Simulation summary

H_i near the a-ZrO2/a-Al2O3 interface, 1.9 Å into the amorphous ZrO2 from interface 2, bonded to 1 O at charge +1, bonded to 2 Zr at charge -1
functional: TASK
remark: one site in one model; a metastable level in HSE06; the H stays a proton, with its electrons on the stack's own atoms; the same calculation in HSE06 missed its lab check
E_t − E_v (0/-1), a-ZrO2: 2.87 eV